CdSe in P6$_3$mc, #186, WZ, (0001)[1$\bar{1}$00] shear loading, other σ$_{ij}$ = 0 / RPBE (remark: the same calculation in r2SCAN missed its lab check) / τ$_{ideal}$ (true shear stress, first peak): 2.62 GPa
sapphire (Al$_2$O$_3$), C-Si pair (C$_\text{O}$–Si$_\text{Al}$), most stable configuration of each charge state / hybrid DFT (HSE06) (remark: the supercell may bias an open shell's anisotropy; not checked against measurements) / formation energy change ΔE$_{form}$ of the defect in charge state 0 for a -1.5% hydrostatic change in cell volume: 66 meV / formation energy change ΔE$_{form}$ of the defect in charge state 0 for a +1.5% hydrostatic change in cell volume: -66 meV / formation enthalpy change of the defect in charge state 0 with -2% equibiaxial strain in the (001) plane: 153 meV / formation enthalpy change of the defect in charge state 0 with +2% equibiaxial strain in the (001) plane: -159 meV / formation energy at -1% strain under [100] uniaxial stress relative to the unstrained crystal, charge state 0, energetically most favourable orientation: 20 meV / formation energy at +1% strain under [100] uniaxial stress relative to the unstrained crystal, charge state 0, energetically most favourable orientation: -40 meV
pre-reaction complex of the gas-phase protolysis WBr5 + N2H4 → W(NH2NH)Br4 + HBr, total electron spin 1/2 / ωB97X-D3(BJ) / ΔS with respect to the free reactants at 298 K and 1 bar: -169.7 J/(mol K) / q$_{Hirshfeld}$ (first reactant fragment): -0.22 e / α minus β electron population on the first reactant's atoms: 1.00
gaseous MoF2(OH), name: difluoro(hydroxo)molybdenum / binary-encounter-Bethe (BEB) theory on Hartree-Fock orbitals with an ωB97M-V threshold (remark: not checked against measurements) / electron-impact ionization rate constant (Maxwellian EEDF, T$_e$ = 2 eV): 1.4e-16 m³/s / electron-impact ionization rate constant (Maxwellian EEDF, T$_e$ = 3 eV): 1.1e-15 m³/s / electron-impact ionization rate constant (Maxwellian EEDF, T$_e$ = 5 eV): 7.3e-15 m³/s
amorphous indium gallium zinc oxide with an atomic ratio of In:Ga:Zn = 1:1:2, Zn atom (bonded to 4 O; 2.96 Å from the defect) at an O vacancy with one H 4.3 Å away (charge -1; as H on metal; the missing O was bonded to 2 In and 2 Zn; the metals nearest to the vacant site are In at 1.7 Å, Zn at 1.9 Å, Zn at 2.0 Å, Zn at 2.6 Å and Zn at 3.3 Å) / DFT (r2SCAN) (remark: such values missed their lab check; a learned potential made the glass; it may ionize in a larger cell; metals trap two of the electrons, and in HSE06 such forms are almost never as stable as charge +1; includes a lasting rearrangement of the glass) / C_Q(⁶⁷Zn): 19.7 MHz / EFG tensor asymmetry: 0.72
amorphous InGaZnO4 (cooled at 3 K/ps), O atom (neighbours In at 2.03 Å (which has 5 O), In at 2.13 Å (5 O), In at 2.20 Å (6 O); 2.76 Å from the defect) at an O vacancy (charge +2; the missing O was bonded to 1 In and 1 Ga; nearest metals In at 2.3 Å, Zn at 2.9 Å, Ga at 3.1 Å, In at 3.2 Å and In at 3.3 Å) / LAK on r2SCAN geometries (remark: such values missed their lab check; a learned potential made the glass; includes a lasting rearrangement of the glass) / oxygen-17 quadrupolar coupling C_Q: 4.45 MHz / EFG tensor asymmetry: 0.64
4H-SiC, As-Ti pair (As$_\text{Si}$–Ti$_\text{Si}$), 4H polytype, charge 0, spin 1/2, on the hexagonal site of Si and the quasi-cubic site of Si, about Cs symmetry, nucleus: Ti with 4 C at 2.01 to 2.13 Å, part of the defect and with the most spin / r2SCAN on HSE06 geometries (remark: not checked against measurements) / ⁴⁷Ti quadrupolar coupling constant: -26.2 MHz
2×1 reconstruction of clean Si$_{0.25}$Ge$_{0.75}$(001), band of the symmetric P-H stretch of PH2 bonded to Si (one mode per cell) at the reacting site after the step PH3(g) → PH2* + H* (at the two atoms of one dimer (bare Si and bare Si)), supercell cross-section 2.5 nm² / rev-vdW-DF2 (remark: the product may have lower forms) / bond length averaged over the stretching bonds: 1.438 angstrom
amorphous indium zinc oxide with an atomic In:Zn ratio of 1:1, O atom (bonded to 3 In and 1 Zn at 1.89 to 2.48 Å), undefected host, quenched structure no. 7 / LAK on r2SCAN geometries (remark: such values missed their lab check; a learned potential made the glass) / oxygen-17 quadrupolar coupling C_Q: 2.53 MHz
Si-terminated bare CoSi$_2$(111) surface (outermost trilayer Si-Co-Si), C atom (bonded to N and 2 C; one of 2 alike) of intact adsorbed benzotriazole, surface coverage 0.91 nm⁻² / RPBE ΔSCF on r2SCAN+rVV10 geometries (remark: not checked against measurements) / core-level C 1s binding-energy shift (relative to C bonded to N and 2 C in gaseous benzotriazole, a mean over 2 such atoms, after adding the adsorbate-free surface's work function): -0.30 eV
beta-Ga$_2$O$_3$, Zr-H pair (Zr$_\text{Ga}$–H$_\text{i}$), charge 0, at a 6-fold site of Ga, Cs symmetry, local vibrational mode: the 2nd highest of 3 / DFT (r2SCAN) / vibrational frequency in the harmonic approximation: 1304 cm^-1 / harmonic wavenumber for a supercell of 80 lattice sites with single-k-point sampling: 1310 cm^-1 / harmonic frequency with the defect's H replaced by D: 965 cm^-1 / harmonic frequency ω with an O atom 2.25 Å away from the defect's H labeled as ¹⁸O instead of ¹⁶O: 1300 cm^-1
HfZrO4 in Pc, Sr on Hf's site next to W on Hf's site, an ordered alloy, in its lowest form at each charge / DD-r2SCAN (remark: not checked against measurements) / lowest eigenvalue of the elastic dipole tensor in charge state 0 (positive for lattice expansion): 8.8 eV / intermediate principal elastic dipole component, charge 0 (sign convention: positive = expansive): 13.0 eV / largest principal value of the elastic dipole tensor in charge state 0 (positive for lattice expansion): 16.1 eV
clean ($\bar{1}$11) face of ZrO$_2$ in the monoclinic phase, C atom (bonded to 3 H and Si; one of 3 alike) of intact adsorbed SiMe3(OMe), surface coverage 0.75 nm⁻² / r2SCAN on r2SCAN+rVV10 geometries (remark: at best metastable, as a reacted form is lower) / net Bader charge of the carbon atom in the ground state: -0.60 e / Bader atomic charge q(C) in the core-hole final state, hole charge counted: -1.38 e / adsorbate Bader electron gain in the core-hole state (overstates charge transfer): 0.08 / CLS_max − CLS_min for C 1s over like atoms (initial state): 0.56 eV
Al$_3$InP$_4$ in P$\bar{4}$3m, #215, W dopant on an In site (W$_\text{In}$), atomically ordered alloy / hybrid DFT (HSE06) / zero-phonon line for hole capture in charge state 0: 1.55 eV / reorganisation energy λ for hole capture by a centre of charge 0: 0.12 eV / emission peak energy for radiative hole capture in charge state 0: 1.43 eV / luminescence band width at 300 K for capture of a hole by the defect with charge 0: 0.19 eV
α-quartz GeO$_2$, Hf-Hf pair (Hf$_\text{Ge}$–Hf$_\text{Ge}$), charge +1, spin 1/2, about C1 symmetry, nucleus: O with 1 Ge at 1.74 Å and 1 Hf at 1.94 Å, 2.54 Å from the atom with the most spin / hybrid DFT (HSE06) (remark: a lower, rearranged state exists) / p contribution to the site's PAW-sphere spin magnetisation: 0.087 electrons
sinoite (Si$_2$N$_2$O), Mn dopant on a Si site (Mn$_\text{Si}$), charge -2, spin 5/2, about C1 symmetry, nucleus: Si with 3 N at 1.64 to 1.75 Å and 1 O at 1.65 Å, 3.01 Å from the atom with the most spin, mean of 2 alike / PBEsol on HSE06 geometries (remark: the isotropic part lacks core polarization) / isotropic hyperfine constant a(²⁹Si): -3.83 MHz / A$_{dip}$(²⁹Si) (A∥ = A$_{iso}$ + 2A_dip): -0.47 MHz